Calculated properties

| crystal | space group | case | functional | remark | result |
|---|---|---|---|---|---|
| rock-salt MgSe | Fm-3m | -2.25% uniaxial strain along [111] | PBEsol | without LO-TO splitting | maximum zone-center phonon frequency (no LO-TO splitting) 197 cm⁻¹ |
| CaMn2O5 | Pmmn | - | SOGGA | doubtful: it includes the strain energy of another functional's geometry | E_f -1.97 eV/atom |
| Mg2CdSc6In3 | C2/m | (100)-plane biaxial strain: -1.2% | r2SCAN | - | cell volume per atom 22.0 A^3/atom |
| CdZnTe2 | P3m1 | - | HSE06 | - | computed minimum vertical band gap 1.637 eV |
| BaSrAu2Si4P6 | Pm | - | SevenNet-0 (machine-learned potential) | - | bulk modulus B 32 GPa |
| stannite Cu2HgSiTe4 | I-42m | - | PBEsol | - | E_f -0.09 eV/atom |
| Sr2GeO4 | I4/mmm | (001) in-plane biaxial strain of +1.5%, no out-of-plane cell relaxation | HSEsol | - | computed minimum vertical band gap 4.616 eV |
| VCrIr3Mn3 | P-6m2 | [11-20] axis strained uniaxially by +2% | PBEsol | without LO-TO splitting | maximum zone-center phonon frequency (no LO-TO splitting) 291 cm⁻¹ |
| Y2TeSe | R3m | [11-20] axis strained uniaxially by -0.75% | HSE06 | - | DOS within ~0.2 eV of E_F 0.108 states/eV per atom; energy relative to the unstrained structure 0.415 meV/atom; uniaxial stress (tension positive) -0.681 GPa |
| Hf2W3VC6 | P3m1 | - | r2SCAN | - | cell volume per atom 10.8 A^3/atom |
| AgAsS | Pnma | - | r2SCAN | - | ρ 5.077 g/cc; mean nearest-neighbor separation 2.326 Å; unit cell dimension a 12.03 Å; lattice constant b 3.865 Å; unit cell dimension c 6.045 Å; Ag-site bond length averaged over the 4 nearest neighbours 2.559 Å |
| BaHSI | P6_3mc | - | PBEsol | - | E_f -1.39 eV/atom |